* Al2As2GaInSb2 (Cm): r2SCAN polycrystalline longitudinal elastic wave velocity vl 4.656 km s⁻¹, polycrystalline shear wave velocity 2.647 km s⁻¹, elastic-constant Debye temperature TD 291.0 K
* LaCo2GeN (Cmcm): PBEsol polycrystalline longitudinal elastic wave velocity vl 5.577 km s⁻¹, polycrystalline shear wave velocity 2.953 km s⁻¹, elastic-constant Debye temperature TD 406.8 K
* K2TeI2Br2 (Fmmm): PBEsol polycrystalline longitudinal elastic wave velocity vl 2.137 km s⁻¹, polycrystalline shear wave velocity 1.144 km s⁻¹, elastic-constant Debye temperature TD 113.2 K
* Bi2Cs2CuK3 (R3m): PBEsol polycrystalline longitudinal elastic wave velocity vl 2.231 km s⁻¹, polycrystalline shear wave velocity 1.171 km s⁻¹, elastic-constant Debye temperature TD 114.7 K